| Compound | Space group | System | experiment | Method | Result |
|---|---|---|---|---|---|
| β′-Mg9Si5 | - | Zn-on-Mg substitution (4-fold site), 1 in 18 | - | r2SCAN meta-GGA | lattice constant a 7.095 Å; lattice constant c 12.26 Å; mean distance from the doped site to its 4 nearest neighbours 2.638 Å; change in volume per atom -1.424 % |
| CdS | #160 | Bi-on-S substitution (site 3 of 3), 1 in 12 | - | r2SCAN meta-GGA | lattice constant a 4.181 Å; lattice constant c 31.20 Å; mean distance from the doped site to its 4 nearest neighbours 2.812 Å; change in volume per atom 3.325 % |
| Ag2CdSnS3Se | Cm | - | - | r2SCAN meta-GGA | lattice constant a 8.257 Å; lattice constant b 8.145 Å; lattice constant c 7.296 Å; β of the conventional cell 124.2 ° |
| G-phase Al16Co7Ti6 | - | Mo-on-Ti substitution, 1 in 6 | - | DFT (PBEsol) | lattice constant a 11.63 Å; mean distance from the doped site to its 16 nearest neighbours 2.912 Å; change in volume per atom -0.725 % |
| YMg2Sr | #123 | - | - | r2SCAN meta-GGA | lattice constant a 3.997 Å; lattice constant c 8.000 Å |
| Al2GaIn3Sb6 | #25 | Ge-on-Sb substitution (site 3 of 4), 1 in 24 | - | r2SCAN meta-GGA | lattice constant a 4.451 Å; lattice constant b 13.43 Å; lattice constant c 6.377 Å; mean distance from the doped site to its 4 nearest neighbours 2.557 Å; change in volume per atom -0.944 % |
| CrSb3S8 | #166 | - | - | rVV10 | lattice constant a 7.395 Å; lattice constant c 17.47 Å |
| Ga3RhTi2 | #194 | Ge-on-Ga substitution (11-fold site), 1 in 18 | - | r2SCAN meta-GGA | lattice constant a 4.309 Å; lattice constant c 11.37 Å; mean distance from the doped site to its 11 nearest neighbours 2.774 Å; change in volume per atom 0.035 % |
| CsCl-type RuV | - | Fe-on-vanadium substitution, 25% Fe | - | r2SCAN meta-GGA | lattice constant a 2.987 Å; mean distance from the doped site to its 8 nearest neighbours 2.587 Å; change in volume per atom 0.100 % |
| A-type Y2O3 | #164 | - | Y2O3 (cubic, Ia-3): density = 5.03 g/cm³ (X-ray density) | HSE06 hybrid DFT | lattice constant a 3.645 Å; lattice constant c 5.844 Å; density 5.576 g/cm³; mean distance to the nearest neighbour 2.264 Å; shortest distance between two atoms 2.190 Å |
| Ga3Al4As7 | I-4m2 | Sn substituting for Ga (site 1 of 2), 1 in 6 | - | r2SCAN meta-GGA | lattice constant a 4.054 Å; lattice constant c 39.84 Å; mean distance from the doped site to its 4 nearest neighbours 2.650 Å; change in volume per atom 2.429 % |
| CdBeGe2P4 | #82 | - | - | r2SCAN meta-GGA | lattice constant a 5.443 Å; lattice constant c 10.74 Å |